Calculated properties

## reaction MoH2(EtCp)2(g) + 4 H2(g) → Mo(s) + 7 C2H4(g)
rev-vdW-DF2 results
remark: this method missed its lab check, putting depositions too far uphill
electronic energy change of the reaction, ΔE: 2.51 eV
reaction Gibbs energy at 200 °C with all gaseous species at partial pressures of 1 bar: 0.55 eV
reaction Gibbs energy at 300 °C with all gaseous species at partial pressures of 1 bar: 0.05 eV
reaction Gibbs energy at 400 °C with all gaseous species at partial pressures of 1 bar: -0.43 eV

## reaction Rh(MeCp)(chd)(g) → Rh(s) + chd(g) + cyclo[C(CH2)CHCHCHCH](g) + 1/2 H2(g), chd: 1,3-cyclohexadiene
r2SCAN+rVV10//rev-vdW-DF2 results
remark: this method missed its lab check, putting depositions too far uphill
electronic energy change of the reaction, ΔE: 1.55 eV
reaction Gibbs energy at 200 °C with all gaseous species at partial pressures of 1 bar: 0.23 eV
reaction Gibbs energy at 300 °C with all gaseous species at partial pressures of 1 bar: -0.01 eV
reaction Gibbs energy at 400 °C with all gaseous species at partial pressures of 1 bar: -0.24 eV